DFT results

amorphous Al2O3 with a surface F density of 7.2 nm⁻², reaction F* + aniline → NHPh* + HF, 1.11 nm² cell, gas at 10 Pa by transition-state theory on optB88-vdW//r²SCAN+rVV10 (remark: r2SCAN+rVV10 missed its lab check on sticking probabilities; includes a rearrangement of the surface; one patch of a glass that a learned potential made; the slab has a lower form) => log10(r_net / s⁻¹) per site at 150 °C, competing reactions neglected -13.9, log10(r_net / s⁻¹) per site at 250 °C, competing reactions neglected -8.4, log10(r_net / s⁻¹) per site at 350 °C, competing reactions neglected -4.9, log10(r_net / s⁻¹) per site at 450 °C, competing reactions neglected -2.8